DFT results

When HfWO4 [Cmmm] is calculated with DFT (PBE), the atomic volume is 12.2 Å^3/atom.